Relaxed structures from a DFT study of B substituting for Si at the coincidence interface of Si-terminated CoSi2(111) with bcc Ta(110)

They can include metastable forms and reference structures, such as a clean host or a free molecule. Learned potentials proposed many of the starting structures, and made any amorphous part.

A slab (BCo40Si79Ta64), relaxed in r2SCAN with the first 46 atoms held:
184
Lattice="-7.5171 6.51 0 -11.2757 -6.51 0 0 0 32.52" pbc="T T F"
Ta -9.664 -2.753 13.342
Ta -4.026 0.502 13.342
Ta -9.884 -5.532 13.446
Ta -7.089 -3.872 13.446
Ta -4.246 -2.277 13.446
Ta -1.451 -0.617 13.446
Ta -12.078 1.443 13.362
Ta -6.44 4.698 13.362
Ta -12.563 -4.245 13.474
Ta -12.2 -1.425 13.501
Ta -6.924 -0.99 13.474
Ta -14.822 -0.315 13.495
Ta -9.559 0.113 13.534
Ta -6.562 1.83 13.501
Ta -9.183 2.94 13.495
Ta -3.922 3.368 13.534
Si -11.538 -5.493 15.456
Si -13.61 -2.161 15.462
Si -5.9 -2.238 15.456
Si -7.972 1.094 15.462
Si -15.421 1.192 15.481
Si -9.783 4.447 15.481
Si -9.727 -1.806 15.61
Si -11.273 0.977 15.641
Si -4.089 1.449 15.61
Si -5.635 4.232 15.641
Co -11.519 -3.186 15.871
Co -13.409 0.112 15.93
Co -5.881 0.069 15.871
Co -7.771 3.367 15.93
Co -7.893 -3.146 15.977
Co -2.255 0.109 15.977
Co -17.198 -0.037 16.06
Co -11.56 3.218 16.06
Co -9.548 0.086 16.647
Co -3.91 3.341 16.647
Si -13.279 -4.304 16.847
Si -7.641 -1.049 16.847
Si -9.732 -4.263 16.88
Si -4.094 -1.008 16.88
Si -13.495 2.228 16.899
Si -7.856 5.483 16.899
Si -11.634 -1.023 17.003
Si -15.302 -0.924 17.036
Si -5.996 2.232 17.003
Si -9.663 2.331 17.036
Ta -11.328 -6.341 6.5
Ta -8.504 -4.713 6.5
Ta -11.089 -3.485 6.502
Ta -5.69 -3.085 6.5
Ta -13.674 -2.271 6.51
Ta -8.273 -1.863 6.5
Ta -2.866 -1.459 6.5
Ta -16.259 -1.054 6.503
Ta -10.855 -0.642 6.509
Ta -5.45 -0.23 6.502
Ta -13.435 0.573 6.503
Ta -8.036 0.984 6.51
Ta -2.635 1.392 6.5
Ta -10.621 2.201 6.503
Ta -5.218 2.613 6.51
Ta -7.797 3.828 6.503
Ta -9.916 -5.528 8.751
Ta -12.503 -4.305 8.758
Ta -7.096 -3.9 8.752
Ta -15.084 -3.085 8.772
Ta -9.684 -2.675 8.755
Ta -4.278 -2.272 8.751
Ta -12.267 -1.459 8.771
Ta -6.865 -1.049 8.758
Ta -1.458 -0.645 8.753
Ta -14.851 -0.242 8.763
Ta -9.446 0.17 8.772
Ta -4.046 0.58 8.755
Ta -12.029 1.385 8.759
Ta -6.629 1.796 8.771
Ta -9.213 3.013 8.763
Ta -6.391 4.64 8.759
Ta -11.318 -6.34 11.081
Ta -8.505 -4.711 11.08
Ta -11.115 -3.497 11.081
Ta -5.681 -3.086 11.081
Ta -13.685 -2.274 11.136
Ta -8.262 -1.865 11.089
Ta -2.867 -1.456 11.08
Ta -16.25 -1.046 11.1
Ta -10.862 -0.647 11.105
Ta -5.476 -0.242 11.081
Ta -13.451 0.559 11.088
Ta -8.047 0.98 11.135
Ta -2.624 1.391 11.09
Ta -10.611 2.209 11.1
Ta -5.224 2.608 11.105
Ta -7.814 3.815 11.088
Si -11.638 -3.123 18.397
Si -7.92 -3.133 18.385
Si -17.29 0.111 18.423
Si -13.524 0.148 18.438
Si -5.992 0.125 18.39
Si -2.264 0.12 18.371
Si -11.65 3.376 18.423
Si -7.878 3.395 18.443
Si -9.873 0.213 18.776
Si -4.232 3.44 18.774
Co -13.56 -4.181 19.1
Co -7.93 -0.915 19.079
Co -9.808 -4.219 19.167
Co -4.151 -0.956 19.154
Co -13.562 2.321 19.16
Co -7.917 5.568 19.17
Co -11.713 -0.974 19.25
Co -15.414 -0.885 19.289
Co -6.065 2.261 19.274
Co -9.777 2.395 19.315
Si -6.059 -2.023 19.938
Si -11.683 -5.287 19.962
Si -9.786 -2.057 19.978
Si -13.549 -2.027 20.032
Si -7.922 1.223 20.044
Si -4.144 1.191 19.999
Si -15.432 1.275 19.99
Si -11.714 1.26 20.019
Si -9.788 4.532 20.033
Si -6.068 4.504 20.019
Si -13.549 -4.182 21.457
Si -9.842 -4.216 21.509
Si -7.929 -0.931 21.477
Si -4.17 -0.94 21.46
Si -13.573 2.325 21.508
Si -7.909 5.57 21.486
Si -15.437 -0.928 21.575
Si -11.686 -0.929 21.556
Si -5.998 2.279 21.578
Si -9.795 2.402 21.604
Co -6.046 -2.001 22.231
Co -11.792 -5.333 22.314
Co -13.564 -2.04 22.302
Co -9.794 -2.034 22.26
Co -15.458 1.25 22.282
Co -7.921 1.24 22.31
Co -4.03 1.164 22.343
Co -11.677 1.256 22.293
Co -6.045 4.467 22.293
B -2.272 0.171 22.371
Co -9.804 4.667 22.38
Si -17.322 0.146 23.045
Si -11.671 -3.095 23.054
Si -7.92 -3.094 23.06
Si -9.804 0.143 23.073
Si -6.05 0.148 23.055
Si -13.562 0.157 23.058
Si -11.701 3.418 23.055
Si -7.921 3.405 23.077
Si -4.163 3.405 23.075
Co -2.289 0.161 24.353
Si -6.058 -2.019 24.548
Si -11.6 -5.218 24.586
Si -13.561 -2.004 24.589
Si -9.797 -2.017 24.568
Si -15.439 1.235 24.586
Si -11.686 1.236 24.593
Si -7.932 1.227 24.605
Si -4.248 1.286 24.611
Si -9.815 4.406 24.626
Si -6.034 4.487 24.594
Co -13.563 0.148 25.348
Co -17.331 0.171 25.345
Co -11.667 -3.117 25.356
Co -7.902 -3.095 25.353
Co -9.81 0.136 25.367
Co -6.039 0.162 25.353
Co -11.681 3.409 25.356
Co -7.957 3.412 25.377
Co -4.179 3.393 25.378
Si -13.556 -4.219 25.808
Si -4.15 -0.918 25.8
Si -7.957 5.606 25.792
Si -9.759 -4.164 26.017
Si -15.44 -0.919 26.012
Si -11.682 -0.933 26.015
Si -7.934 -0.935 26.028
Si -13.565 2.303 26.018
Si -9.82 2.272 26.027
Si -6.085 2.326 26.024

A slab (BCo40Si79Ta64), relaxed in r2SCAN with the first 46 atoms held:
184
Lattice="-7.5171 6.51 0 -11.2757 -6.51 0 0 0 32.52" pbc="T T F"
Ta -9.664 -2.753 13.342
Ta -4.026 0.502 13.342
Ta -9.884 -5.532 13.446
Ta -7.089 -3.872 13.446
Ta -4.246 -2.277 13.446
Ta -1.451 -0.617 13.446
Ta -12.078 1.443 13.362
Ta -6.44 4.698 13.362
Ta -12.563 -4.245 13.474
Ta -12.2 -1.425 13.501
Ta -6.924 -0.99 13.474
Ta -14.822 -0.315 13.495
Ta -9.559 0.113 13.534
Ta -6.562 1.83 13.501
Ta -9.183 2.94 13.495
Ta -3.922 3.368 13.534
Si -11.538 -5.493 15.456
Si -13.61 -2.161 15.462
Si -5.9 -2.238 15.456
Si -7.972 1.094 15.462
Si -15.421 1.192 15.481
Si -9.783 4.447 15.481
Si -9.727 -1.806 15.61
Si -11.273 0.977 15.641
Si -4.089 1.449 15.61
Si -5.635 4.232 15.641
Co -11.519 -3.186 15.871
Co -13.409 0.112 15.93
Co -5.881 0.069 15.871
Co -7.771 3.367 15.93
Co -7.893 -3.146 15.977
Co -2.255 0.109 15.977
Co -17.198 -0.037 16.06
Co -11.56 3.218 16.06
Co -9.548 0.086 16.647
Co -3.91 3.341 16.647
Si -13.279 -4.304 16.847
Si -7.641 -1.049 16.847
Si -9.732 -4.263 16.88
Si -4.094 -1.008 16.88
Si -13.495 2.228 16.899
Si -7.856 5.483 16.899
Si -11.634 -1.023 17.003
Si -15.302 -0.924 17.036
Si -5.996 2.232 17.003
Si -9.663 2.331 17.036
Ta -11.328 -6.34 6.5
Ta -8.504 -4.713 6.5
Ta -11.089 -3.485 6.502
Ta -5.69 -3.085 6.5
Ta -13.674 -2.271 6.51
Ta -8.273 -1.862 6.5
Ta -2.866 -1.458 6.5
Ta -16.259 -1.054 6.503
Ta -10.856 -0.642 6.509
Ta -5.451 -0.23 6.502
Ta -13.435 0.574 6.503
Ta -8.036 0.984 6.51
Ta -2.635 1.393 6.5
Ta -10.621 2.201 6.503
Ta -5.218 2.613 6.509
Ta -7.797 3.829 6.503
Ta -9.916 -5.527 8.751
Ta -12.503 -4.304 8.758
Ta -7.096 -3.9 8.752
Ta -15.084 -3.085 8.772
Ta -9.684 -2.675 8.755
Ta -4.278 -2.272 8.751
Ta -12.267 -1.459 8.771
Ta -6.865 -1.049 8.758
Ta -1.458 -0.645 8.752
Ta -14.851 -0.242 8.763
Ta -9.447 0.17 8.772
Ta -4.046 0.58 8.755
Ta -12.029 1.385 8.759
Ta -6.63 1.796 8.771
Ta -9.213 3.013 8.763
Ta -6.391 4.64 8.759
Ta -11.318 -6.34 11.081
Ta -8.505 -4.711 11.08
Ta -11.114 -3.497 11.081
Ta -5.68 -3.085 11.081
Ta -13.685 -2.274 11.135
Ta -8.262 -1.864 11.089
Ta -2.867 -1.456 11.08
Ta -16.25 -1.046 11.1
Ta -10.862 -0.647 11.105
Ta -5.476 -0.242 11.08
Ta -13.452 0.56 11.087
Ta -8.047 0.981 11.135
Ta -2.624 1.391 11.089
Ta -10.612 2.209 11.1
Ta -5.224 2.608 11.105
Ta -7.814 3.815 11.087
Si -11.633 -3.127 18.398
Si -7.906 -3.132 18.381
Si -17.287 0.113 18.428
Si -13.525 0.14 18.441
Si -5.993 0.128 18.393
Si -2.264 0.123 18.378
Si -11.648 3.366 18.426
Si -7.887 3.396 18.443
Si -9.877 0.183 18.776
Si -4.238 3.436 18.775
Co -13.56 -4.18 19.089
Co -9.791 -4.214 19.147
Co -4.15 -0.958 19.146
Co -7.925 -0.921 19.086
Co -13.558 2.311 19.164
Co -7.918 5.569 19.168
Co -11.72 -0.984 19.261
Co -15.415 -0.89 19.298
Co -6.083 2.269 19.259
Co -9.776 2.365 19.3
Si -6.045 -2.027 19.936
Si -11.682 -5.282 19.951
Si -9.785 -2.067 19.979
Si -13.556 -2.042 20.046
Si -11.713 1.25 20.03
Si -4.145 1.19 19.978
Si -15.433 1.269 19.994
Si -9.791 4.525 19.993
Si -6.073 4.503 20.029
Si -7.918 1.215 20.054
Si -13.553 -4.198 21.476
Si -9.8 -4.2 21.491
Si -7.918 -0.948 21.471
Si -4.16 -0.943 21.484
Si -13.568 2.315 21.505
Si -7.921 5.569 21.512
Si -15.44 -0.937 21.591
Si -11.691 -0.947 21.568
Si -9.792 2.311 21.59
Si -6.051 2.306 21.562
Co -6.049 -2.021 22.227
Co -11.689 -5.276 22.252
Co -13.567 -2.052 22.318
Co -9.785 -2.029 22.263
Co -15.44 1.245 22.29
Co -11.693 1.238 22.313
Co -7.915 1.198 22.337
Co -4.149 1.229 22.265
Co -9.8 4.494 22.289
Co -6.05 4.475 22.313
Si -6.023 0.134 23.046
Si -2.281 0.151 23.036
Si -11.693 3.415 23.043
Si -11.668 -3.112 23.06
Si -7.923 -3.104 23.058
Si -13.568 0.136 23.07
Si -9.812 0.131 23.073
Si -17.329 0.152 23.054
Si -7.926 3.39 23.064
Si -4.167 3.389 23.091
Si -6.05 -2.025 24.515
Si -11.699 -5.295 24.572
Si -13.564 -2.042 24.61
Si -9.793 -2.021 24.576
Si -15.438 1.231 24.596
Si -7.891 1.201 24.627
Si -4.16 1.219 24.564
Si -11.689 1.265 24.61
Si -9.805 4.487 24.587
Si -6.045 4.477 24.614
Co -11.665 -3.127 25.343
Co -17.326 0.15 25.337
Co -13.557 0.138 25.35
Co -2.37 0.097 25.333
Co -7.937 3.384 25.348
Co -7.891 -3.093 25.357
B -4.131 -0.925 25.352
Co -5.926 0.055 25.358
Co -9.811 0.164 25.351
Co -4.175 3.367 25.388
Co -11.708 3.545 25.354
Si -13.527 -4.2 26
Si -9.786 -4.187 25.997
Si -11.676 -0.953 25.988
Si -15.44 -0.946 26.011
Si -7.955 -0.921 26.001
Si -13.549 2.283 25.989
Si -9.839 2.316 25.983
Si -6.07 2.292 26.002
Si -7.921 5.582 25.978

A slab (BCo40Si79Ta64), relaxed in r2SCAN with the first 46 atoms held:
184
Lattice="-7.5171 6.51 0 -11.2757 -6.51 0 0 0 32.52" pbc="T T F"
Ta -9.664 -2.753 13.342
Ta -4.026 0.502 13.342
Ta -9.884 -5.532 13.446
Ta -7.089 -3.872 13.446
Ta -4.246 -2.277 13.446
Ta -1.451 -0.617 13.446
Ta -12.078 1.443 13.362
Ta -6.44 4.698 13.362
Ta -12.563 -4.245 13.474
Ta -12.2 -1.425 13.501
Ta -6.924 -0.99 13.474
Ta -14.822 -0.315 13.495
Ta -9.559 0.113 13.534
Ta -6.562 1.83 13.501
Ta -9.183 2.94 13.495
Ta -3.922 3.368 13.534
Si -11.538 -5.493 15.456
Si -13.61 -2.161 15.462
Si -5.9 -2.238 15.456
Si -7.972 1.094 15.462
Si -15.421 1.192 15.481
Si -9.783 4.447 15.481
Si -9.727 -1.806 15.61
Si -11.273 0.977 15.641
Si -4.089 1.449 15.61
Si -5.635 4.232 15.641
Co -11.519 -3.186 15.871
Co -13.409 0.112 15.93
Co -5.881 0.069 15.871
Co -7.771 3.367 15.93
Co -7.893 -3.146 15.977
Co -2.255 0.109 15.977
Co -17.198 -0.037 16.06
Co -11.56 3.218 16.06
Co -9.548 0.086 16.647
Co -3.91 3.341 16.647
Si -13.279 -4.304 16.847
Si -7.641 -1.049 16.847
Si -9.732 -4.263 16.88
Si -4.094 -1.008 16.88
Si -13.495 2.228 16.899
Si -7.856 5.483 16.899
Si -11.634 -1.023 17.003
Si -15.302 -0.924 17.036
Si -5.996 2.232 17.003
Si -9.663 2.331 17.036
Ta -11.328 -6.34 6.5
Ta -8.504 -4.713 6.501
Ta -11.089 -3.485 6.502
Ta -5.69 -3.085 6.5
Ta -13.674 -2.271 6.511
Ta -8.273 -1.862 6.5
Ta -2.866 -1.458 6.5
Ta -16.259 -1.053 6.504
Ta -10.856 -0.642 6.509
Ta -5.451 -0.23 6.502
Ta -13.435 0.574 6.503
Ta -8.036 0.984 6.511
Ta -2.635 1.393 6.5
Ta -10.621 2.201 6.504
Ta -5.218 2.613 6.51
Ta -7.797 3.829 6.503
Ta -9.916 -5.527 8.751
Ta -12.503 -4.304 8.758
Ta -7.096 -3.9 8.752
Ta -15.084 -3.084 8.772
Ta -9.684 -2.675 8.755
Ta -4.278 -2.272 8.751
Ta -12.268 -1.459 8.771
Ta -6.865 -1.049 8.758
Ta -1.458 -0.645 8.753
Ta -14.851 -0.242 8.763
Ta -9.447 0.171 8.772
Ta -4.046 0.581 8.755
Ta -12.029 1.385 8.759
Ta -6.63 1.796 8.771
Ta -9.213 3.013 8.763
Ta -6.391 4.64 8.759
Ta -11.319 -6.34 11.081
Ta -8.505 -4.711 11.08
Ta -11.114 -3.496 11.081
Ta -5.68 -3.085 11.081
Ta -13.685 -2.274 11.136
Ta -8.262 -1.864 11.09
Ta -2.867 -1.456 11.08
Ta -16.25 -1.046 11.101
Ta -10.862 -0.647 11.105
Ta -5.476 -0.242 11.081
Ta -13.452 0.56 11.088
Ta -8.047 0.981 11.135
Ta -2.624 1.391 11.09
Ta -10.612 2.209 11.1
Ta -5.225 2.608 11.105
Ta -7.814 3.815 11.088
Si -11.628 -3.122 18.395
Si -7.91 -3.131 18.387
Si -17.291 0.115 18.432
Si -13.53 0.144 18.448
Si -6.004 0.126 18.39
Si -2.264 0.123 18.374
Si -11.651 3.357 18.428
Si -7.897 3.404 18.441
Si -9.883 0.182 18.779
Si -4.251 3.456 18.77
Co -13.566 -4.16 19.063
Co -4.154 -0.973 19.124
Co -7.927 -0.921 19.093
Co -9.796 -4.214 19.157
Co -13.565 2.316 19.177
Co -6.095 2.278 19.243
Co -7.924 5.574 19.177
Co -11.726 -0.983 19.267
Co -15.421 -0.882 19.308
Co -9.778 2.365 19.307
Si -4.143 1.187 19.892
Si -11.692 -5.274 19.957
Si -9.787 -2.062 19.99
Si -6.05 -2.025 19.958
Si -15.438 1.276 20.013
Si -11.718 1.251 20.039
Si -9.798 4.524 20.011
Si -6.083 4.512 20.044
Si -13.564 -2.034 20.062
Si -7.923 1.217 20.065
Si -13.56 -4.201 21.426
Si -4.17 -0.947 21.442
Si -9.816 -4.199 21.511
Si -7.915 -0.93 21.491
Si -13.569 2.324 21.535
Si -6.074 2.316 21.524
Si -7.94 5.571 21.529
Si -11.704 -0.969 21.579
Si -15.449 -0.946 21.604
Si -9.806 2.327 21.608
Co -4.163 1.226 22.136
Co -11.722 -5.27 22.269
Co -13.586 -2.082 22.347
Co -9.783 -2.023 22.274
Co -6.038 -1.987 22.266
Co -15.456 1.24 22.31
Co -11.697 1.213 22.319
Co -9.833 4.523 22.317
Co -6.056 4.461 22.337
Co -7.909 1.227 22.355
Si -11.659 -3.106 23.1
Si -7.91 -3.103 23.075
Si -13.579 0.123 23.076
Si -9.802 0.139 23.098
Si -17.355 0.152 23.06
Si -5.97 0.193 23.063
Si -2.363 0.196 23.057
Si -4.184 3.305 23.08
Si -11.704 3.39 23.087
Si -7.965 3.418 23.112
B -4.177 1.222 24.108
Si -11.758 -5.274 24.584
Si -13.621 -2.151 24.638
Si -9.769 -2.024 24.576
Si -5.997 -1.926 24.575
Si -15.469 1.217 24.62
Si -11.694 1.172 24.623
Si -7.842 1.278 24.638
Si -6.03 4.398 24.629
Si -9.899 4.575 24.612
Co -13.616 0.038 25.349
Co -17.392 0.088 25.331
Co -5.649 0.421 25.316
Co -2.709 0.392 25.312
Co -4.185 2.872 25.316
Co -11.632 -3.107 25.4
Co -7.859 -3.046 25.351
Co -9.714 0.139 25.381
Co -11.727 3.355 25.388
Co -8.02 3.501 25.407
Si -9.757 -4.219 25.986
Si -15.488 -1.089 25.99
Si -11.649 -0.928 26.002
Si -7.726 -0.826 26.014
Si -13.577 2.226 25.991
Si -9.838 2.307 25.996
Si -8.152 5.705 25.994
Si -13.409 -4.127 26.192
Si -4.201 -1.1 26.165
Si -6.237 2.439 26.189

A slab (BCo40Si79Ta64), relaxed in r2SCAN with the first 46 atoms held:
184
Lattice="-7.5171 6.51 0 -11.2757 -6.51 0 0 0 32.52" pbc="T T F"
Ta -9.664 -2.753 13.342
Ta -4.026 0.502 13.342
Ta -9.884 -5.532 13.446
Ta -7.089 -3.872 13.446
Ta -4.246 -2.277 13.446
Ta -1.451 -0.617 13.446
Ta -12.078 1.443 13.362
Ta -6.44 4.698 13.362
Ta -12.563 -4.245 13.474
Ta -12.2 -1.425 13.501
Ta -6.924 -0.99 13.474
Ta -14.822 -0.315 13.495
Ta -9.559 0.113 13.534
Ta -6.562 1.83 13.501
Ta -9.183 2.94 13.495
Ta -3.922 3.368 13.534
Si -11.538 -5.493 15.456
Si -13.61 -2.161 15.462
Si -5.9 -2.238 15.456
Si -7.972 1.094 15.462
Si -15.421 1.192 15.481
Si -9.783 4.447 15.481
Si -9.727 -1.806 15.61
Si -11.273 0.977 15.641
Si -4.089 1.449 15.61
Si -5.635 4.232 15.641
Co -11.519 -3.186 15.871
Co -13.409 0.112 15.93
Co -5.881 0.069 15.871
Co -7.771 3.367 15.93
Co -7.893 -3.146 15.977
Co -2.255 0.109 15.977
Co -17.198 -0.037 16.06
Co -11.56 3.218 16.06
Co -9.548 0.086 16.647
Co -3.91 3.341 16.647
Si -13.279 -4.304 16.847
Si -7.641 -1.049 16.847
Si -9.732 -4.263 16.88
Si -4.094 -1.008 16.88
Si -13.495 2.228 16.899
Si -7.856 5.483 16.899
Si -11.634 -1.023 17.003
Si -15.302 -0.924 17.036
Si -5.996 2.232 17.003
Si -9.663 2.331 17.036
Ta -11.329 -6.34 6.5
Ta -8.504 -4.713 6.501
Ta -11.089 -3.485 6.502
Ta -5.69 -3.085 6.501
Ta -13.674 -2.27 6.511
Ta -8.273 -1.863 6.5
Ta -2.866 -1.458 6.5
Ta -16.259 -1.053 6.504
Ta -10.856 -0.642 6.509
Ta -5.451 -0.23 6.502
Ta -13.435 0.574 6.503
Ta -8.037 0.984 6.511
Ta -2.635 1.393 6.5
Ta -10.621 2.201 6.504
Ta -5.218 2.613 6.51
Ta -7.797 3.829 6.503
Ta -9.917 -5.527 8.751
Ta -12.503 -4.304 8.758
Ta -7.096 -3.9 8.753
Ta -15.085 -3.084 8.772
Ta -9.685 -2.675 8.755
Ta -4.278 -2.272 8.752
Ta -12.268 -1.459 8.771
Ta -6.865 -1.049 8.758
Ta -1.458 -0.645 8.753
Ta -14.851 -0.242 8.764
Ta -9.447 0.17 8.772
Ta -4.046 0.58 8.755
Ta -12.029 1.385 8.759
Ta -6.63 1.796 8.771
Ta -9.213 3.013 8.763
Ta -6.391 4.64 8.759
Ta -11.319 -6.34 11.081
Ta -8.505 -4.711 11.08
Ta -11.114 -3.496 11.081
Ta -5.681 -3.085 11.081
Ta -13.685 -2.274 11.135
Ta -8.262 -1.864 11.09
Ta -2.867 -1.456 11.08
Ta -16.25 -1.046 11.101
Ta -10.862 -0.647 11.105
Ta -5.477 -0.242 11.081
Ta -13.451 0.56 11.088
Ta -8.047 0.98 11.135
Ta -2.625 1.391 11.09
Ta -10.611 2.209 11.1
Ta -5.225 2.609 11.105
Ta -7.814 3.814 11.088
Si -11.633 -3.128 18.394
Si -7.904 -3.118 18.386
Si -17.291 0.114 18.426
Si -13.536 0.134 18.448
Si -5.974 0.119 18.397
Si -2.259 0.117 18.374
Si -11.646 3.357 18.422
Si -7.885 3.391 18.431
Si -9.875 0.171 18.774
Si -4.242 3.434 18.772
Co -13.565 -4.182 19.081
Co -9.789 -4.211 19.141
Co -7.909 -0.908 19.118
Co -4.127 -0.978 19.166
Co -13.562 2.314 19.16
Co -7.916 5.564 19.167
Co -11.723 -0.991 19.254
Co -15.434 -0.898 19.325
Co -6.076 2.265 19.255
Co -9.778 2.352 19.289
Si -11.68 -5.278 19.936
Si -6.036 -2.031 19.948
Si -9.779 -2.064 19.977
Si -13.558 -2.046 20.04
Si -11.721 1.242 20.013
Si -4.139 1.179 19.977
Si -15.434 1.277 19.987
Si -9.778 4.507 20.018
Si -6.08 4.492 20.048
Si -7.912 1.225 20.07
Si -13.552 -4.203 21.468
Si -9.793 -4.188 21.486
Si -4.103 -0.972 21.511
Si -7.904 -0.899 21.514
Si -13.571 2.313 21.508
Si -6.037 2.281 21.531
Si -7.923 5.583 21.476
Si -15.498 -0.981 21.615
Si -11.699 -0.958 21.558
Si -9.801 2.323 21.554
Co -11.681 -5.274 22.23
Co -6.028 -2.008 22.237
Co -13.585 -2.052 22.311
Co -9.775 -2.014 22.258
Co -15.448 1.216 22.28
Co -11.684 1.227 22.288
Co -4.14 1.207 22.26
Co -7.923 1.35 22.395
B -7.939 3.377 22.407
Co -9.674 4.436 22.368
Co -6.186 4.393 22.375
Si -7.909 -3.11 23.044
Si -11.69 3.403 23.046
Si -11.668 -3.107 23.051
Si -13.566 0.133 23.072
Si -9.81 0.131 23.073
Si -6.023 0.135 23.058
Si -17.336 0.153 23.051
Si -2.272 0.16 23.055
Si -4.167 3.368 23.076
Co -7.926 3.388 24.382
Si -11.673 -5.263 24.548
Si -13.56 -2.045 24.604
Si -9.796 -2.033 24.569
Si -6.039 -2.037 24.559
Si -7.935 1.116 24.637
Si -15.435 1.223 24.582
Si -11.692 1.217 24.58
Si -4.143 1.219 24.572
Si -9.885 4.53 24.621
Si -5.961 4.525 24.627
Co -11.669 -3.124 25.343
Co -7.913 -3.126 25.332
Co -17.308 0.132 25.35
Co -11.677 3.409 25.346
Co -13.546 0.141 25.363
Co -9.801 0.128 25.379
Co -6.061 0.132 25.362
Co -2.283 0.136 25.356
Co -4.176 3.402 25.379
Si -9.781 2.322 25.804
Si -6.069 2.315 25.803
Si -7.917 5.543 25.799
Si -13.548 -4.188 26.025
Si -9.79 -4.191 26.004
Si -11.687 -0.976 26.024
Si -7.927 -1.001 26.03
Si -15.401 -0.927 26.029
Si -4.19 -0.933 26.014
Si -13.566 2.31 26.009
